crystal, space group, case, functional, remark, result
AlOSr3, Pm-3m, "neutral Sr-site vacancy (VSr), 40-atom supercell, elemental reference states", optB88-vdW, doubtful, formation enthalpy 1.99 eV
Ba3F3N, P21/m, "Se dopant on a N site (SeN), 1 out of 4", HSE, -, ΔE_sub -1.93 eV
BGe10Sn, P1, closely spaced impurity pair, r²SCAN, -, lattice parameter along the a axis 8.399 Å; unit-cell edge length b 8.387 Å; c 8.969 Å; closest separation of the B atom pair 1.750 Å
Bi5SSbTe8, Cm, -, r2SCAN+D4, -, electron band mass 0.16 mₑ
Co3Ni, P63/mmc, "W dopant on a Ni site (WNi), 1 out of 6", GGA-PBEsol, -, mean density of states in a window of roughly ±0.4 eV centred on E_F 0.978 states/eV per atom; spin polarization near E_F -46.59 %; M_tot per cell 29.45 μB; largest on-site spin moment 1.684 μB
AuInTi, Cmcm, -, r²SCAN, "doubtful: the average over energy may be far from the value at the Fermi level itself, and can even change the other way", mean density of states in a window of roughly ±0.4 eV centred on E_F 0.834 states/eV per atom
Na3CrCl6, P-31c, "Br substituting for Cl, 1 in 24", MS1, doubtful: it includes the strain energy of another functional's geometry, ΔE_sub 0.42 eV
La2Ni2O5, P42/m, -, r²SCAN, -, electron band mass 2.12 mₑ